Computed values

crystal & symmetry & case & theory & remark & result \\
\hline
Ni₁ on 3% biaxially strained (tensile) monolayer WS2 & - & - & rev-vdW-DF2 & the same calculation in r2SCAN+rVV10 missed its lab check on metal adatoms; the program warned about an electronic state & adatom binding energy relative to the free atom (negative = bound) -3.276 eV \\
Ta(NH2)(HF)F4/ε-TaN(10-11) (N-terminated surface) & - & - & rev-vdW-DF2 & some starts fell apart, so it may be short-lived & q_Bader(ads) -0.88 e; change in work function due to adsorption of one adsorbate per 1.12 nm² 0.47 eV \\
tetragonal TiTaN2 & I4_1/amd & diffusion of interstitial Ga, an ordered alloy & optB86b-vdW on r2SCAN geometries & not checked against measurements & Em along [010] 1.34 eV; barrier to long-range 3D migration 1.59 eV; highest saddle-point energy along the Ga diffusion path relative to bulk Ga 10.64 eV; energy of the true interstitial relative to the lowest-energy configuration, in which it occupies a host site 1.14 eV; interstitial migration energy Em along a path that never takes a substitutional site 0.19 eV \\
rutile SnO2 & P42/mnm & As on O's site, charge +3, As relaxed off the site, like an interstitial beside a vacancy & HSE06 & - & on-site IFC of As (softest axis) 19.4 eV/Å²; on-site force constant of As along the intermediate principal axis 21.6 eV/Å²; maximum principal value of the onsite force-constant tensor Φii of the arsenic atom 23.3 eV/Å² \\
acetylacetone (enol) adsorbed on bare tetragonal SrTiO3(001), SrO-ended & - & coverage 0.83 per nm², intact & ωB97M-V//r2SCAN+rVV10 & the real surface's reconstruction is left out; at best metastable, as a reacted form is lower in r2SCAN+rVV10; a bond of the surface opens & ΔE_ads (negative means binding) -2.12 eV \\
an O vacancy near the interface of SiO2 on Si0.5Ge0.5(001) strained to Si & - & 5.7 Å into the amorphous SiO2 from interface 1, total charge 0, reaction: Si-Si + a free H atom → Si• + H-Si, or a bridge of H & r2SCAN+rVV10 & one path at one site in one model; the start is hardly a minimum; not checked against measurements & forward barrier height 0.01 eV; ΔE = E_final − E_initial -1.65 eV \\
the reaction HCOOH* → CHOH* + O* on Mo(321) precovered with 3.0 (CH3)3CN per nm² & - & 1.67 nm² cell & rev-vdW-DF2 & this method missed its lab check on clean surfaces' barriers; the layer rearranges into a lower form than its reference; the layer has a lower arrangement that the search missed; counts from the reactant's rearranged layer; the search may have missed a lower arrangement of the layer & forward activation barrier from the adsorbed reactant 0.33 eV; Ea of the reverse step, with the products adsorbed apart as the reference 1.53 eV \\
cubic GaP & - & Hf substitutional on Ga (HfGa), charge -1, spin 1, about C3v symmetry, nucleus: P with 3 Ga at 2.34 Å and 1 Hf at 2.49 Å, 2.49 Å from the atom with the most spin & r2SCAN on HSE06 geometries & the isotropic part lacks core polarization & isotropic ³¹P hyperfine coupling constant -34.5 MHz; dipolar ³¹P hyperfine coupling T (A∥ = A_iso + 2T) -0.63 MHz \\
breakdown of RuCl2(CO)3* into RuCl2(CO)2* and CO* on an Ru(0001) surface carrying a preadsorbed Zn layer of 15.7 atoms per nm² & - & 1.02 nm² cell & RPBE//rev-vdW-DF2 & - & TS energy vs. gas-phase reactant 0.70 eV; ΔΔE_TS (covered − clean, each vs. gas phase) 3.20 eV \\
Si3Ge:Sb (P-4m2, [Sb] = 1.9×10²⁰ cm⁻³, 0.521% of Si sites) & - & ordered alloy, periodic array of neutral dopants, site beside 2 Si and 2 Ge, at the undoped r2SCAN lattice, site symmetry mm2, no spin-orbit coupling & LAK on r2SCAN geometries & the same calculation in HSE06 missed its lab check; another form is close in energy, and other methods may prefer it & calculated Eg(charged) − Eg(neutral) for the undoped host with as many extra electrons in jellium 0.002 eV \\
beta-Si3N4 & P6_3/m & O interstitial defect next to a P substitutional on Si (O_i–P_Si), net spin 0 μB at charge +1 and 1 μB at charge 0, in a metastable form at charge 0 & r2SCAN + one-dimensional multiphonon theory with HSE06 coupling & the pair isn't bound at some charges; the carrier changes its orbital on the way; such values missed their lab check badly, and real capture can be far faster & direct MPE hole capture cross section at 300 K (initial charge 0) 1.8e-20 cm² \\
cubic MgZn7Se8 & F-43m & P substitutional on Zn (PZn), an ordered alloy, on the 24g site with 4 Se neighbours at a mean 2.46 Å & r2SCAN & - & on-site magnetic moment of P in the 0 charge state, integrated over the PAW sphere 0.34 Bohr magnetons \\
dangling orbital on indium coordinated by two As and one O in the vicinity of the interface that HfO2 forms with the In-terminated (001) surface of InAs & - & 0.3 Å into the InAs from interface 1, the upper cation-terminated (001) face of InAs against HfO2, total charge +1, reaction: In-H → bare In + H in a nearby bond & r2SCAN + harmonic transition-state theory & one path at one site in one model; the bonds that change differ from those named; only H's modes are counted, with one too many at the saddle; no tunnelling; not checked against measurements & hydrogen/deuterium rate ratio of the back reaction at 125 °C 1.1; hydrogen/deuterium rate ratio of the back reaction at 400 °C 1.1 \\
OH adsorbed on fluorinated α-Al2O3(0001), with 5.1 terminal F and 5.1 bridging F per nm² & - & coverage 0.73 per nm², intact & r2SCAN+rVV10 & - & surface deformation energy 0.47 eV; adsorbate preparation energy 0.00 eV; interaction energy between the distorted adsorbate and distorted surface -1.55 eV; nonlocal vdW term of the adsorption energy -0.11 eV; ΔZPE_ads 0.10 eV; highest harmonic ν̃ of the adsorbate 3688 1/cm \\
fluorinated bixbyite Y2O3(111) (3.1 bridging F/nm²) after adsorption of 4.1 HF/nm² & - & removal of one surface atom as H2O(g), 1.94 nm² cell & RPBE//r2SCAN+rVV10 & not checked against measurements; a rebuilt layer, which a real surface needn't reach; an upper bound & removal energy at the easiest site found, with any ligands taken from the surface 0.85 eV \\
the gas-phase dissociative electron attachment e⁻ + S(NHMe)(NEtMe) → S(NEtMe) + NHMe⁻ & - & - & B2GP-PLYP-D3(BJ)//ωB97X-D3(BJ) & not checked against measurements & Eth (thermochemical, 0 K) 1.80 eV \\
amorphous Ga-Zn mixed oxide with a molar Ga-to-Zn ratio of 5:1 & - & Ga atom (neighbours O at 1.81, 1.87 and 1.93 Å; nearest metal Ga at 2.97 Å; 1.5 Å from the defect) with the most spin in its sphere at an O vacancy (charge +1; the missing O was bonded to 3 Ga; nearest metals Ga at 1.5 Å, Ga at 1.7 Å, Ga at 3.0 Å, Ga at 3.2 Å and Ga at 3.6 Å) & LAK on r2SCAN geometries & a learned potential made the glass; this form is never the stable one in HSE06 & Ns↑ − Ns↓ in the atom's PAW sphere 0.055 electrons; p-orbital spin population in the atom's PAW sphere 0.075 electrons; d-orbital spin population in the atom's PAW sphere 0.015 electrons \\
monoclinic InGaZnO4 & P2/m & Li substitutional on Zn next to a F substitutional on O (LiZn–FO), with its cations ordered, on the O site with 3 In + 1 Zn neighbours at a mean 2.12 Å, net spin 1 μB at charge +1 and 0 μB at charge 0, in a metastable form at charge +1 & HISS & such barriers missed their lab check, and real ones can be far lower & Eb,n (classical, CC diagram, q = +1 before capture) 0.62 eV \\
hexagonal InN & P6_3mc & wurtzite structure, in shear on (10-10) along [-12-10], other stresses relaxed & PBEsol & the same calculation in r2SCAN missed its lab check & τ_ideal (true shear stress, first peak) 8.75 GPa \\
A-La2O3 & - & Sb substitutional on La (SbLa), net spin 0 μB at charge 0 and 1 μB at charge -1 & HISS & one charge is never the lowest (negative U); the host also self-traps holes; such barriers missed their lab check, and real ones can be far lower & classical h⁺ capture barrier (CCD curve crossing, q_initial = -1) 2.22 eV \\
hydrogenated amorphous Si network (H12Si108) in which 10% of the atoms are H & - & reaction Si-H + CH3OH → Si-OCH3 + H2 of one molecule with one Si-H bond, at one 1.5 Å bond picked for a low transition state, with the attacked Si bonded to H at 1.50, Si at 2.32, Si at 2.36 and Si at 2.37 Å, and the leaving H to 1 Si & rev-vdW-DF2 on r2SCAN+rVV10 geometries & barely checked against measurements; a learned potential made the glass; other bonds change too; probably about 0.2 eV too low, to judge by coupled cluster on molecules; includes the molecule's move from another atom, where it may react more easily & barrier to reaction from the molecule's energetically most favourable state beside the bond 1.46 eV \\
cubic RuSi & Pm-3m & unsupported 2.27-nm-thick nanosheet with (110) faces, made, 11 atomic layers, 300 K, current along [001] & PBEsol on rescaled r2SCAN geometries & not checked against measurements & ballistic-limit G/W 18.4 G₀/nm; G_ballistic/A 0.631 ×10¹⁵ S/m²; per-area ballistic conductance ratio (G/A)/(G/A)_bulk 1.39; σ/σ_bulk in the constant relaxation time approximation with τ = τ_bulk 1.08 \\
2H-MoTe2 & - & Ba substitutional on Mo (BaMo) & DD-RSH-CAM & this charge state isn't settled & nearest-neighbour Ba–Te distance, charge state -3 3.09 angstrom; Ba off-site displacement, q = -3 0.04 angstrom \\
amorphous In-Ga mixed oxide with a molar In-to-Ga ratio of 1:2 & - & O atom (bonded to 1 In and 2 Ga; 2.97 Å from the defect) at interstitial H (charge -1; as a hydroxyl; nearest metals Ga at 2.4 Å, Ga at 2.5 Å, Ga at 2.8 Å, In at 2.9 Å and In at 3.2 Å) & r2SCAN & not checked against measurements; a learned potential made the glass; metals trap two of the electrons, and in HSE06 such forms are almost never as stable as charge +1; includes a lasting rearrangement of the glass; without the cell's charged background, about 0.2 eV higher per unit of positive charge; with the core hole its sign may differ & initial-state contribution to the O 1s binding energy shift from the average over O atoms in the defect-free film 0.12 eV; initial-state O 1s core-level binding energy shift relative to the same atom in the defect-free structure 0.01 eV \\
a-InGaZnO (In:Ga:Zn = 4:1:1) & - & O atom (bonded to 2 In and 2 Zn; 3.33 Å from the defect) at an O vacancy holding two H (charge +2; as one H on metal and a hydroxyl; the missing O was bonded to 4 In; nearest metals In at 2.1 Å, In at 2.3 Å, In at 2.5 Å, In at 2.6 Å and Ga at 3.3 Å) & LAK on r2SCAN geometries & such values missed their lab check; a learned potential made the glass & C_Q (e²qQ/h) of ¹⁷O -1.53 MHz \\
MIM structure with a monoclinic HfO2(010) dielectric, TiN(001) electrodes and 7.5 × 10¹⁴ cm⁻² of excess O & - & N atom (bonded to 5 Ti at 1.95 to 2.42 Å; 2.9 Å from the defect's centre; 0.3 Å into the electrode from the electrode's outer plane) at O on N's site (0.3 Å into the electrode from the electrode's outer plane) in a stack & r2SCAN & one small model of the interface & Bader atomic charge QB(N) in the electronic ground state -1.56 e \\
pre-reaction complex of the gas-phase insertion TaCl5 + GeH2 → Ta(GeH2Cl)Cl4 & - & singlet & PBE0-D3(BJ)//ωB97X-D3(BJ) & not checked against measurements & relative enthalpy at 298 K (vs. separated reactants) -112.9 kJ/mol \\
ZnTe:P (F-43m, N_P = 5.6×10²⁰ cm⁻³, 3.12% of Te sites) & - & periodic array of neutral dopants, at the undoped r2SCAN+rVV10 lattice, no spin-orbit coupling & LAK on r2SCAN geometries & the same calculation in HSE06 missed its lab check & Moss–Burstein shift from rigid-band doping of the pure host to the same hole concentration 0.291 eV; rigid-band optical mass of the undoped host at the same hole density 0.528 m₀; unscreened intraband plasma energy ħω_p of the dopant-free host with the Fermi level rigidly shifted to the same hole density 1.21 eV \\
3-layer stack of MoSi2N4 in AbBcBbA CaAbAaC AbBcBbA stacking & - & sites lettered from the bottom, anions in capitals & optB86b-vdW & not checked against measurements; this method probably binds layers somewhat too strongly & interlayer binding energy per interface 26.86 meV/Å² \\
gas-phase protolysis MoCp2Cl2 + N2H4 → Mo(NH2NH)CpCl2 + CpH & - & - & ωB97X-D3(BJ) & - & Mo–C interatomic distance for the bond that reacts in the first reactant 2.22 angstrom; Mayer's bond order for the reacting molybdenum-carbon bond in the first-listed reactant 2.61; first reactant's Hirshfeld charge on molybdenum 0.50 e; internuclear distance of the reacting H–N bond in the second reactant 1.02 angstrom; Mayer bond order of the reacting H-N bond in the second reactant 0.99 \\
zinc-blende CdTe & F-43m & W substitutional on Cd (WCd), in its lowest form at each charge & HSE06 & not checked against measurements & CTL (+1/0) referenced to the valence band edge, cell volume changed hydrostatically by -1.5% 1.224 eV; CTL (+1/0) referenced to the valence band edge, cell volume changed hydrostatically by +1.5% 1.252 eV; charge transition level ε(+1/0) relative to the VBM at -2% biaxial strain in the (001) plane, most favorable defect orientation 1.183 eV; charge transition level ε(+1/0) relative to the VBM at +2% biaxial strain in the (001) plane, most favorable defect orientation 1.108 eV; ε(+1/0) − E_VBM for the lowest-energy orientation under [110] uniaxial stress at -1% strain 1.194 eV; ε(+1/0) − E_VBM for the lowest-energy orientation under [110] uniaxial stress at +1% strain 1.225 eV \\
AlN(10-10) with one NH2 on each surface Al atom and one H on each surface N atom & - & C atom (in C5H5Mg; bonded to H and 2 C; one of 2 alike) of the adsorbed product of the step N-H* + MgCp2 → N-Mg(C5H5)* + CpH, coverage 1.08 per nm² & PBEsol ΔSCF on r2SCAN+rVV10 geometries & its lab check passed, but had no case like this; the product may have lower forms & C 1s core-level binding energy (CLBE, from the surface's pre-adsorption vacuum level, aligned to one measured peak) 288.37 eV \\